DFT results

r2SCAN+U gives CsFeCr2O8 in P-3 a crystallographic density Dx of 3.49 g/cm³ and a ΔE vs. competing phases of -30 meV/atom.

r2SCAN predicts that CoSbTe in No. 31 has a crystallographic density Dx of 8.16 g/cm³, a ΔE vs. competing phases of -21 meV/atom, an atomization energy per atom of 3.36 eV atom⁻¹ and a density of states at the Fermi level of 0.23 per eV per atom. Experiment gives CoSbTe (marcasite type, Pnnm) a density of 8.11 g/cm³ (298 K, X-ray density).